r2SCAN+rVV10 gives Ba4AuGa (space group P4/mmm) a real part of the dielectric function at 633 nm of -3.2 and an ε2 at 633 nm of 9.9. r2SCAN+U gives CuRuO3 (space group Im-3) a real part of the dielectric function at 633 nm of 5.4 and an ε2 at 633 nm of 5.8. r2SCAN predicts that Bi2MgZr6 (space group P-62m, #189) has a real part of the dielectric function at 633 nm of 1.0 and an ε2 at 633 nm of 21. r2SCAN predicts that Ag2Pd2Sr7 (space group Imm2, #44) has a real part of the dielectric function at 633 nm of -7.6 and an ε2 at 633 nm of 7.9. r2SCAN gives Ca2Pt6Ge3 (space group P-62m) a real part of the dielectric function at 633 nm of -0.07 and an ε2 at 633 nm of 16. r2SCAN gives MgPtSi (space group Pnma, #62) a real part of the dielectric function at 633 nm of -6.4 and an ε2 at 633 nm of 19. r2SCAN gives Mg2PtIn8 (space group P4/mmm) a real part of the dielectric function at 633 nm of -35 and an ε2 at 633 nm of 24. r2SCAN predicts that A15 Nb3Si (space group Pm-3n, #223) has a real part of the dielectric function at 633 nm of 2.1 and an ε2 at 633 nm of 25. r2SCAN predicts that IrCu3Zn (space group P21/m) has a real part of the dielectric function at 633 nm of -4.7 and an ε2 at 633 nm of 21. r2SCAN predicts that ordered BaPt3Sb0.5P0.5 (space group C2/m, #12) has a real part of the dielectric function at 633 nm of -0.08 and an ε2 at 633 nm of 19. r2SCAN gives NdAgAs2 (space group P4/nmm) a real part of the dielectric function at 633 nm of 4.5 and an ε2 at 633 nm of 12. r2SCAN predicts that CaPRhSr (space group Amm2, #38) has a real part of the dielectric function at 633 nm of 7.9 and an ε2 at 633 nm of 17.